Formula; Case; Theory; Remark; Result
reaction Ru(chd)(CO)3* + O* → Ru(cyclo[CH2CHCHCHCHCH])(CO)3* + OH* on Ru(10-11); chd: 1,3-cyclohexadiene; r²SCAN+rVV10//rev-vdW-DF2; this method puts whole depositions too far uphill; reaction energy (each species adsorbed separately) 0.05 eV
Mo(110) with 3.6 Cl per nm² on its terrace; etch step *MoCl4 + *Cl → MoCl5(g) (the Mo is an adatom, and takes Cl from the terrace), 1.12 nm² cell; r²SCAN+rVV10; "not checked against measurements; a structure isn't fully relaxed; its electronic state is in doubt"; reaction energy (to the adsorbed product in its lowest form found) 1.14 eV